[DD-r2SCAN] monoclinic gallium sesquioxide, complex formed by a C-for-O substitution and an O-site vacancy, lowest-energy structure taken separately for each charge (remark: not checked against measurements): lowest eigenvalue of the elastic dipole tensor in charge state -2, with the Fermi level at the VBM (positive for lattice expansion) = 3.9 eV, P2 (principal elastic dipole components ordered P1 ≤ P2 ≤ P3, positive = expansive), q = -2, EF = E_VBM = 10.1 eV, highest principal component of the elastic dipole tensor, P_max (charge state -2, Fermi level at the valence band maximum, positive for expansion of the host) = 15.5 eV
[transition-state theory on ωB97M(2)//PBE0-D3(BJ) with Lindemann falloff] gas-phase reaction SiH3Cl → SiHCl + H2 (remark: the same calculation in ωB97M-V missed its lab check on main-group rates): log10 of the rate constant in s⁻¹ at 300 °C in 100 Pa of N₂ = -12.1
[ωB97M-V/C-PCM//B3LYP-D4] the aqueous oxidation of the Ge-Ge bond of Ge(SiH3)2(OH)-GeH3 (a cluster model of SiGe) by HO2⁻, 3 further explicit waters, etchant at 1 mol/L, an alternative to the lowest path found, multistep oxidation (remark: this method missed its lab check; ωB97M-V's barriers for Ge and SiGe are far above those from measured etch rates): Δ‡G at 25 °C (greatest increase from the reactants or any preceding local minimum) = 73.1 kJ mol⁻¹
[scalar-relativistic r2SCAN] isolated neutral Rh–Ba atom pair, lowest-energy state found, with respect to the isolated atoms (remark: not checked against measurements): interaction energy at a separation of 0.35 Å = 9191.3 eV, interaction energy at a separation of 0.4 Å = 6371.4 eV, interaction energy at a separation of 0.45 Å = 4602.9 eV, interaction energy at a separation of 0.5 Å = 3405.2 eV, interaction energy at a separation of 0.6 Å = 1917.1 eV, interaction energy at a separation of 0.7 Å = 1107.7 eV